crystal; case; theory; remark; thermochemical reaction threshold ΔE(0 K) [eV]
gas-phase ion-pair formation e⁻ + GeH2(tBu) → GeH(tBu)⁺ + H⁻ + e⁻; -; PBE0-D3(BJ)//ωB97X-D3(BJ); not checked against measurements; 9.46
dissociative attachment of a free electron to WF2Cl4 (gas phase, products WFCl4⁻ and F); -; ωB97M-V//ωB97X-D3(BJ); "not checked against measurements; far from the other functionals"; 0.37
gas-phase ion-pair formation e⁻ + RuCpMe(CO)2 → RuCp(CO)2⁺ + CH3⁻ + e⁻; -; ωB97M-V//ωB97X-D3(BJ); not checked against measurements; 9.06
gas-phase dissociative electron attachment e⁻ + Hf(MeCp)2(OMe) → Hf(MeCp)(OMe) + MeCp⁻; -; r²SCAN-D4//ωB97X-D3(BJ); not checked against measurements; 2.83
reaction C2H3Cl(g) + e⁻ → CH2CCl⁺(g) + H(g) + 2e⁻; parent molecule: chloroethylene; r²SCAN-D4//ωB97X-D3(BJ); -; 12.56
dissociative attachment of a free electron to CH3Br (gas phase, products CH3⁻ and Br); -; r²SCAN-D4//ωB97X-D3(BJ); not checked against measurements; 2.95
gas-phase ion-pair formation e⁻ + NiF(dmamp) → Ni(dmamp)⁺ + F⁻ + e⁻; dmamp: 1-dimethylamino-2-methyl-2-propoxo; ωB97M-V//ωB97X-D3(BJ); not checked against measurements; 8.32
process e⁻ + ZrF2(OH)2 → ZrF2(OH)⁻ + OH (DEA, gas phase); -; B2GP-PLYP-D3(BJ)//ωB97X-D3(BJ); not checked against measurements; 4.76
gas-phase dissociative ionization e⁻ + MePO3H2 → PO(OH)2 + CH3⁺ + 2 e⁻; parent molecule: methylphosphonic acid; ωB97M-V//ωB97X-D3(BJ); not checked against measurements; 13.75
gas-phase dissociative ionization e⁻ + MoMeCl → MoCl⁺ + CH3 + 2 e⁻; -; B2GP-PLYP-D3(BJ)//ωB97X-D3(BJ); not checked against measurements; 10.36
dissociative ionization of gaseous InF3 into InF2 + F⁺ + 2 e⁻ by electron impact; -; CCSD(T)//ωB97X-D3(BJ); not checked against measurements; 21.76
gas-phase ion-pair formation e⁻ + SiH2(NHMe2) → SiH2⁻ + HNMe2⁺ + e⁻; -; PBE0-D3(BJ)//ωB97X-D3(BJ); not checked against measurements; 8.31
gas-phase ion-pair formation e⁻ + BCl2(NEt2) → BCl2⁻ + NEt2⁺ (rearranged) + e⁻; -; r²SCAN-D4//ωB97X-D3(BJ); not checked against measurements; 9.11
gas-phase dissociative ionization e⁻ + GaMeCl → GaCl + CH3⁺ + 2 e⁻; -; PBE0-D3(BJ)//ωB97X-D3(BJ); not checked against measurements; 10.89
the gas-phase ion-pair formation e⁻ + Ni(OAc) → Ni⁺ + OAc⁻ + e⁻; -; PBE0-D3(BJ)//ωB97X-D3(BJ); not checked against measurements; 8.54
the gas-phase dissociative ionization e⁻ + CrO2Cl2 → CrOCl2⁺ + O + 2 e⁻; -; ωB97M-V//ωB97X-D3(BJ); "not checked against measurements; unsure, as CCSD(T) disagrees; the double hybrid and the other functionals disagree"; 14.07
the gas-phase ion-pair formation e⁻ + HfF4(NHMe2) → HfF4⁻ + HNMe2⁺ + e⁻; -; ωB97M-V//ωB97X-D3(BJ); not checked against measurements; 9.03
gas-phase ion-pair formation e⁻ + SiMe(NH2)3 → SiMe(NH2)2⁺ + NH2⁻ + e⁻; -; PBE0-D3(BJ)//ωB97X-D3(BJ); not checked against measurements; 9.50
process e⁻ + Si(SiH3)Cl2 → SiCl2⁻ + SiH3 (DEA, gas phase); -; ωB97M-V//ωB97X-D3(BJ); not checked against measurements; 0.33
gas-phase dissociative ionization e⁻ + Te(SiMe3)F → TeF + SiMe3⁺ + 2 e⁻; -; PBE0-D3(BJ)//ωB97X-D3(BJ); not checked against measurements; 9.05
gas-phase dissociative electron attachment e⁻ + BCl3(NMe3) → BCl3⁻ + NMe3; -; ωB97M-V//ωB97X-D3(BJ); not checked against measurements; 0.93
the gas-phase dissociative ionization e⁻ + IrCl2(OH) → IrCl2⁺ + OH + 2 e⁻; -; r²SCAN-D4//ωB97X-D3(BJ); "not checked against measurements; a ground state's spin is unsure"; 12.40
gas-phase ion-pair formation e⁻ + allyl → CH2=C=CH2⁺ + H⁻ + e⁻; parent molecule: allyl radical; B2GP-PLYP-D3(BJ)//ωB97X-D3(BJ); not checked against measurements; 11.37
dissociative ionization of gaseous CHF2I into CHF2 + I⁺ + 2 e⁻ by electron impact; -; r²SCAN-D4//ωB97X-D3(BJ); -; 12.53
gas-phase dissociative ionization e⁻ + SiH3(OPh) → SiH3⁺ + OPh + 2 e⁻; -; B2GP-PLYP-D3(BJ)//ωB97X-D3(BJ); "not checked against measurements; spin-contaminated"; 12.13
reaction ReO2F2(g) + e⁻ → ReO2F⁺(g) + F(g) + 2e⁻; -; CCSD(T)//ωB97X-D3(BJ); "not checked against measurements; some of this molecule's thresholds have a large triples correction"; 14.27
non-resonant production of the I⁺/Cl⁻ ion pair by electron impact on gaseous ICl; -; r²SCAN-D4//ωB97X-D3(BJ); not checked against measurements; 8.92
the gas-phase dissociative electron attachment e⁻ + W(CO)5(CNMe) → W(CO)5 + CNMe⁻ (as loosely held pieces); CNMe: methyl isocyanide; B2GP-PLYP-D3(BJ)//ωB97X-D3(BJ); not checked against measurements; 2.50
gas-phase dissociative electron attachment e⁻ + YCl2(OEt) → YCl2 + OEt⁻; -; r²SCAN-D4//ωB97X-D3(BJ); not checked against measurements; 3.35
gas-phase dissociative electron attachment e⁻ + GaCl2(OMe) → GaCl(OMe)⁻ + Cl; -; CCSD(T)//ωB97X-D3(BJ); not checked against measurements; 1.54
gas-phase dissociative electron attachment e⁻ + PMe2(NEt2) → PMe2⁻ + NEt2; -; ωB97M-V//ωB97X-D3(BJ); not checked against measurements; 2.35
dissociative attachment process e + WHCl2 → H⁻ + WCl2 in the gas phase; -; CCSD(T)//ωB97X-D3(BJ); "not checked against measurements; a ground state's spin is unsure"; 2.23